Simulation summary

Task: estimate the PET-OMat-S (machine-learned potential) result for PtAgCu$_{5}$Al (No. 160) (remark: without LO-TO splitting).
Answer: maximum zone-center phonon frequency (no LO-TO splitting) 259 cm-1

Q: What does SevenNet-l3i5 (machine-learned potential) give for Sc$_{4}$FeBi (No. 15) (remark: without LO-TO splitting)?
A: The maximum zone-center phonon frequency (no LO-TO splitting) is 256 cm-1.

Task: estimate the r²SCAN result for HfCrFeAl (No. 216) (remark: without LO-TO splitting).
Answer: maximum zone-center phonon frequency (no LO-TO splitting) 318 cm-1

Task: estimate the PET-MAD-S 1.6 (machine-learned potential) result for GaB$_{2}$P$_{2}$Sb (No. 156) (remark: without LO-TO splitting).
Answer: maximum zone-center phonon frequency (no LO-TO splitting) 737 cm-1